DFT results

[DFT (PBEsol)] Ga-doped m-Hf0.5Zr0.5O2 (P21/c), 6.25 cat% Ga, with 1.56% compensating O vacancies, clamped to the polar phase's (001) plane at -3% biaxial strain, in its own lowest orientation, one quasi-random Hf15Zr15Ga2O63 cell (remark: not checked against measurements): total energy difference with respect to the Pca2_1 ferroelectric film = -45.1 meV per formula unit
[DFT (PBEsol)] antipolar orthorhombic (Pbca) ZrO2 with Ti on 6.25% of the cation sites, clamped to the polar phase's (111) plane at +2% biaxial strain, in its own lowest orientation, one quasi-random Zr30Ti2O64 cell (remark: not checked against measurements): total energy difference with respect to the Pca2_1 ferroelectric film = 10.9 meV per formula unit
[DFT (LDA)] germanium-doped ZrO2, antipolar orthorhombic phase (Pbca), dopant concentration 6.25% of cation sites, clamped to the polar phase's (001) plane at 0% biaxial strain, in its own lowest orientation, one quasi-random Zr30Ge2O64 cell (remark: not checked against measurements): total energy difference with respect to the Pca2_1 ferroelectric film = 10.9 meV per formula unit
[r2SCAN+rVV10] Ce-substituted Pca2₁ HfO2, 6.25% of cation sites, clamped to the polar phase's (111) plane at +3% biaxial strain, in its own lowest orientation, one quasi-random Hf30Ce2O64 cell (remark: not checked against measurements): total energy difference with respect to the Pca2_1 ferroelectric film = 0.0 meV per formula unit
[DFT (PBEsol)] tetragonal (P42/nmc) ZrO2 with Si on 6.25% of the cation sites, clamped to the polar phase's (001) plane at -2% biaxial strain, in its own lowest orientation, one quasi-random Zr30Si2O64 cell (remark: the same calculation in r2SCAN+rVV10 missed its lab check): total energy difference with respect to the Pca2_1 ferroelectric film = -38.2 meV per formula unit
[HSE06 on r2SCAN+rVV10 geometries] monoclinic (P21/c) Hf0.5Zr0.5O2 with Si on 6.25% of the cation sites, clamped to the polar phase's (001) plane at -3% biaxial strain, in its own lowest orientation, one quasi-random Hf15Zr15Si2O64 cell (remark: not checked against measurements; the monoclinic phase is strongly distorted): total energy difference with respect to the Pca2_1 ferroelectric film = -60.4 meV per formula unit
[r2SCAN+rVV10] Gd-doped antipolar orthorhombic Pbca Hf0.5Zr0.5O2 with 6.25% Gd on the cation sites and 1.56% charge-compensating O vacancies on the O sites, clamped to the polar phase's (111) plane at -2% biaxial strain, in its own lowest orientation, one quasi-random Hf15Zr15Gd2O63 cell (remark: not checked against measurements): total energy difference with respect to the Pca2_1 ferroelectric film = -12.2 meV per formula unit
[DFT (r2SCAN)] Sr-doped Pbcn HfO2 (3.12 cat.% Sr) with compensating O vacancies on 1.56% of O sites, clamped to the polar phase's (001) plane at -1% biaxial strain, in its own lowest orientation, one quasi-random Hf31SrO63 cell (remark: not checked against measurements): total energy difference with respect to the Pca2_1 ferroelectric film = 31.7 meV per formula unit
[r2SCAN+rVV10] non-polar orthorhombic (Pbcn) Hf0.5Zr0.5O2 with Ce on 6.25% of the cation sites, clamped to the polar phase's (001) plane at -1% biaxial strain, in its own lowest orientation, one quasi-random Hf15Zr15Ce2O64 cell (remark: not checked against measurements): total energy difference with respect to the Pca2_1 ferroelectric film = 77.7 meV per formula unit
[r2SCAN+rVV10] titanium-doped Hf0.5Zr0.5O2, antipolar orthorhombic phase (Pbca), dopant concentration 6.25% of cation sites, clamped to the polar phase's (111) plane at 0% biaxial strain, in its own lowest orientation, one quasi-random Hf15Zr15Ti2O64 cell (remark: not checked against measurements): total energy difference with respect to the Pca2_1 ferroelectric film = -12.8 meV per formula unit
[r2SCAN+rVV10] Pbcn HfO2, clamped to the polar phase's (001) plane at +1% biaxial strain, in its own lowest orientation (remark: not checked against measurements): total energy difference with respect to the Pca2_1 ferroelectric film = 103.7 meV per formula unit
[r2SCAN+rVV10] t-phase Hf0.5Zr0.5O2 (P42/nmc) with 6.25% La (cation-site basis) and 1.56% compensating O vacancies (O-site basis), clamped to the polar phase's (111) plane at 0% biaxial strain, in its own lowest orientation, one quasi-random Hf15Zr15La2O63 cell (remark: this method missed its lab check; the tetragonal cell is distorted, and is tetragonal only on average): total energy difference with respect to the Pca2_1 ferroelectric film = 17.4 meV per formula unit
[DFT (LDA)] cerium-doped ZrO2, antipolar orthorhombic phase (Pbca), dopant concentration 6.25% of cation sites, clamped to the polar phase's (111) plane at 0% biaxial strain, in its own lowest orientation, one quasi-random Zr30Ce2O64 cell (remark: not checked against measurements): total energy difference with respect to the Pca2_1 ferroelectric film = -8.7 meV per formula unit
[DFT (r2SCAN)] Mg-doped antipolar orthorhombic Pbca HfO2 with 3.12% Mg on the cation sites and 1.56% charge-compensating O vacancies on the O sites, clamped to the polar phase's (001) plane at 0% biaxial strain, in its own lowest orientation, one quasi-random Hf31MgO63 cell (remark: not checked against measurements): total energy difference with respect to the Pca2_1 ferroelectric film = -11.3 meV per formula unit
[DFT (LDA)] monoclinic (P21/c) ZrO2 with Sr on 3.12% of the cation sites and compensating vacancies on 1.56% of the O sites, clamped to the polar phase's (001) plane at -2% biaxial strain, in its own lowest orientation, one quasi-random Zr31SrO63 cell (remark: not checked against measurements): total energy difference with respect to the Pca2_1 ferroelectric film = -13.7 meV per formula unit
[DFT (r2SCAN)] polar o-ZrO2 with 3.12% of the cations replaced by Ba and 1.56% of the O sites left vacant as compensation, clamped to the polar phase's (001) plane at 0% biaxial strain, in its own lowest orientation, one quasi-random Zr31BaO63 cell (remark: not checked against measurements): total energy difference with respect to the Pca2_1 ferroelectric film = 0.0 meV per formula unit
[DFT (r2SCAN)] monoclinic (P21/c) HfO2 with uncompensated vacancies on 1.56% of the O sites, clamped to the polar phase's (111) plane at 0% biaxial strain, in its own lowest orientation, Hf32O63 cell (remark: not checked against measurements; the monoclinic phase is strongly distorted): total energy difference with respect to the Pca2_1 ferroelectric film = 29.4 meV per formula unit
[DFT (r2SCAN)] polar orthorhombic (Pca21) ZrO2 with Y on 6.25% of the cation sites and compensating vacancies on 1.56% of the O sites, clamped to the polar phase's (001) plane at -3% biaxial strain, in its own lowest orientation, one quasi-random Zr30Y2O63 cell (remark: not checked against measurements): total energy difference with respect to the Pca2_1 ferroelectric film = -58.8 meV per formula unit
[r2SCAN+rVV10] Ca-doped m-ZrO2 (P21/c), 3.12 cat% Ca, with 1.56% compensating O vacancies, clamped to the polar phase's (001) plane at 0% biaxial strain, in its own lowest orientation, one quasi-random Zr31CaO63 cell (remark: not checked against measurements): total energy difference with respect to the Pca2_1 ferroelectric film = -24.1 meV per formula unit
[HSE06 on r2SCAN+rVV10 geometries] Ca-doped antipolar orthorhombic Pbca HfO2 with 3.12% Ca on the cation sites and 1.56% charge-compensating O vacancies on the O sites, clamped to the polar phase's (001) plane at +3% biaxial strain, in its own lowest orientation, one quasi-random Hf31CaO63 cell (remark: not checked against measurements): total energy difference with respect to the Pca2_1 ferroelectric film = -22.4 meV per formula unit
[r2SCAN+rVV10] monoclinic (P21/c) Hf0.5Zr0.5O2 with Y on 6.25% of the cation sites and compensating vacancies on 1.56% of the O sites, clamped to the polar phase's (001) plane at 0% biaxial strain, in its own lowest orientation, one quasi-random Hf15Zr15Y2O63 cell (remark: not checked against measurements): total energy difference with respect to the Pca2_1 ferroelectric film = -19.9 meV per formula unit
[HSE06 on r2SCAN+rVV10 geometries] Al-doped m-Hf0.5Zr0.5O2 (P21/c), 6.25 cat% Al, with 1.56% compensating O vacancies, clamped to the polar phase's (001) plane at -2% biaxial strain, in its own lowest orientation, one quasi-random Hf15Zr15Al2O63 cell (remark: not checked against measurements): total energy difference with respect to the Pca2_1 ferroelectric film = -46.3 meV per formula unit
[HSE06 on r2SCAN+rVV10 geometries] polar o-Hf0.5Zr0.5O2 with 3.12% of the cations replaced by Ca and 1.56% of the O sites left vacant as compensation, clamped to the polar phase's (001) plane at +3% biaxial strain, in its own lowest orientation, one quasi-random Zr16Hf15CaO63 cell (remark: not checked against measurements): total energy difference with respect to the Pca2_1 ferroelectric film = -24.9 meV per formula unit
[DFT (r2SCAN)] tetragonal (P42/nmc) ZrO2 with Al on 6.25% of the cation sites and compensating vacancies on 1.56% of the O sites, clamped to the polar phase's (001) plane at +1% biaxial strain, in its own lowest orientation, one quasi-random Zr30Al2O63 cell (remark: the same calculation in r2SCAN+rVV10 missed its lab check; the tetragonal cell is distorted, and is tetragonal only on average): total energy difference with respect to the Pca2_1 ferroelectric film = -27.2 meV per formula unit
[DFT (PBEsol)] Ti-substituted HfO2 (monoclinic, P21/c) with a Ti cation fraction of 6.25%, clamped to the polar phase's (111) plane at -1% biaxial strain, in its own lowest orientation, one quasi-random Hf30Ti2O64 cell (remark: not checked against measurements; the monoclinic phase is strongly distorted): total energy difference with respect to the Pca2_1 ferroelectric film = 6.6 meV per formula unit
[DFT (LDA)] Sc-doped antipolar orthorhombic Pbca HfO2 with 6.25% Sc on the cation sites and 1.56% charge-compensating O vacancies on the O sites, clamped to the polar phase's (001) plane at -3% biaxial strain, in its own lowest orientation, one quasi-random Hf30Sc2O63 cell (remark: not checked against measurements): total energy difference with respect to the Pca2_1 ferroelectric film = -90.4 meV per formula unit
[DFT (r2SCAN)] germanium-doped Hf0.5Zr0.5O2, antipolar orthorhombic phase (Pbca), dopant concentration 6.25% of cation sites, clamped to the polar phase's (111) plane at +1% biaxial strain, in its own lowest orientation, one quasi-random Hf15Zr15Ge2O64 cell (remark: not checked against measurements): total energy difference with respect to the Pca2_1 ferroelectric film = 36.3 meV per formula unit
[DFT (PBEsol)] Al-doped m-HfO2 (P21/c), 6.25 cat% Al, with 1.56% compensating O vacancies, clamped to the polar phase's (001) plane at -1% biaxial strain, in its own lowest orientation, one quasi-random Hf30Al2O63 cell (remark: not checked against measurements): total energy difference with respect to the Pca2_1 ferroelectric film = -45.5 meV per formula unit
[DFT (r2SCAN)] t-phase Hf0.5Zr0.5O2 (P42/nmc) with 3.12% Mg (cation-site basis) and 1.56% compensating O vacancies (O-site basis), clamped to the polar phase's (001) plane at -3% biaxial strain, in its own lowest orientation, one quasi-random Zr16Hf15MgO63 cell (remark: the same calculation in r2SCAN+rVV10 missed its lab check): total energy difference with respect to the Pca2_1 ferroelectric film = 8.6 meV per formula unit
[DFT (LDA)] t-phase Hf0.5Zr0.5O2 (space group P42/nmc), clamped to the polar phase's (001) plane at 0% biaxial strain, in its own lowest orientation, one quasi-random Hf16Zr16O64 cell (remark: the same calculation in r2SCAN+rVV10 missed its lab check): total energy difference with respect to the Pca2_1 ferroelectric film = 49.5 meV per formula unit
[HSE06 on r2SCAN+rVV10 geometries] polar orthorhombic (Pca21) ZrO2 with Mg on 3.12% of the cation sites and compensating vacancies on 1.56% of the O sites, clamped to the polar phase's (111) plane at -2% biaxial strain, in its own lowest orientation, one quasi-random Zr31MgO63 cell (remark: not checked against measurements): total energy difference with respect to the Pca2_1 ferroelectric film = 0.0 meV per formula unit
[r2SCAN+rVV10] Sc-doped antipolar orthorhombic Pbca ZrO2 with 6.25% Sc on the cation sites and 1.56% charge-compensating O vacancies on the O sites, clamped to the polar phase's (001) plane at -1% biaxial strain, in its own lowest orientation, one quasi-random Zr30Sc2O63 cell (remark: not checked against measurements): total energy difference with respect to the Pca2_1 ferroelectric film = -15.2 meV per formula unit